Simulation summary

formula & symmetry & functional & shortest Ti–Ir bond length [Å] & shortest Ti–Ta bond length [Å] \\
\hline
Ti2Ta2Ir & No. 139 & DFT-r2SCAN & 2.72 & 2.81 \\